DFT results

At the PBEsol level, ordered InGa₀.₅Al₀.₅O₃ in R3, no. 146 (+2% uniaxial strain along [0001], other dimensions held) shows an average electron effective mass of 0.22 m_e. At the PBE level, MgCu₂O₄ in I4₁/a, no. 88 shows an average electron effective mass of 2.42 m_e. At the PBE level, CsPbClI₂ in Pmmm, no. 47 shows an average electron effective mass of 0.79 m_e. At the PBE level, ordered AlAs₀.₅Sb₀.₅ in F4̄3m, no. 216 (-1.5% biaxial strain in the (001) plane) shows an average electron effective mass of 0.11 m_e. According to PBE, LaScO₃ (lanthanum scandate) in Pnma, no. 62 (on the lattice of LaYO3) has an average electron effective mass of 1.61 m_e. According to PBE, ordered ScIn₀.₅Ga₀.₅O₃ in R3, no. 146 (-3% uniaxial strain along [0001]) has an average electron effective mass of 0.39 m_e. According to r2SCAN+rVV10, ordered W₀.₂₅Mo₀.₇₅O₂ in P6̄m2, no. 187 has an average electron effective mass of 0.64 m_e. At the PBE level, RbLiTa2O6 in Amm2 shows an average electron effective mass of 0.51 m_e.